| Compound | Symmetry | Case | Method | Remark | Result | experimental value |
|---|---|---|---|---|---|---|
| RhAl3 | Pm-3m | -1% uniaxial strain along [111] | PBEsol | - | N(E) within ~0.2 eV of EF 0.312 states/eV per atom; mean magnitude of the group velocity on the Fermi surface 6.199 10⁵ m/s; energy relative to the unstrained structure 0.766 meV per atom; uniaxial stress (+ tensile, − compressive) -1.694 GPa | - |
| Ho (holmium) | P6_3/mmc | - | PBEsol | - | N(E) within ~0.2 eV of EF 17.48 states/eV per atom; mean magnitude of the group velocity on the Fermi surface 0.264 10⁵ m/s; degree of spin polarisation around EF -92.21 %; maximum atom-resolved spin moment 3.450 Bohr magnetons | ordered moment = 9.5 μB (hexagonal, for Ho, neutron diffraction) |
| A15 trichromium silicide | - | -3.6% biaxial strain in the (111) plane, other dimensions held | PBEsol | - | N(E) within ~0.2 eV of EF 0.649 states/eV per atom | - |
| NiSb (nickel antimonide) | F-43m | - | PBE | - | N(E) within ~0.2 eV of EF 0.854 states/eV per atom; mean magnitude of the group velocity on the Fermi surface 6.637 10⁵ m/s; energy per atom referenced to the P63/mmc structure 450.7 meV per atom | - |
| ordered Sn0.5Ge0.4Si0.1 | Cm | - | LDA | - | N(E) within ~0.2 eV of EF 0.073 states/eV per atom; polycrystalline shear modulus in the Voigt-Reuss-Hill approximation 37.97 GPa; VRH Young's modulus 93.34 GPa; ν_VRH 0.229; Vickers hardness (empirical model) 5.733 GPa; longitudinal wave velocity of the polycrystalline aggregate 4.370 km s⁻¹ | - |
| NbAl | R-3m | - | revPBE | - | N(E) within ~0.2 eV of EF 0.727 states/eV per atom; mean magnitude of the group velocity on the Fermi surface 4.619 10⁵ m/s | - |
| PbSnSbH | Amm2 | - | LDA | - | N(E) within ~0.2 eV of EF 0.401 states/eV per atom; mean magnitude of the group velocity on the Fermi surface 10.16 10⁵ m/s | - |
| BVC2 | P3m1 | - | r2SCAN | - | N(E) within ~0.2 eV of EF 0.305 states/eV per atom | - |
| Pt2Al3 | P-3m1 | -2.4% biaxial strain in the (0001) plane | PBEsol | - | N(E) within ~0.2 eV of EF 0.167 states/eV per atom; energy relative to the unstrained structure 17.13 meV per atom; ⟨σ∥⟩ (tension positive) -7.376 GPa | - |
| Pb2CdSn2Te5 | P4mm | - | SCAN | doubtful | N(E) within ~0.2 eV of EF 0.300 states/eV per atom | - |
| CeB6 (cerium hexaboride) | Pm-3m | -0.5% uniaxial strain along [111] | PBEsol+D3(BJ) | doubtful | N(E) within ~0.2 eV of EF 0.684 states/eV per atom; degree of spin polarisation around EF 58.08 % | - |
| Mn2PtNi5 | Cmmm | - | PBEsol | - | N(E) within ~0.2 eV of EF 1.050 states/eV per atom; degree of spin polarisation around EF 11.25 %; maximum atom-resolved spin moment 3.164 Bohr magnetons | - |